* double perovskite Ba2CaIrO6: r²SCAN bulk modulus 122 GPa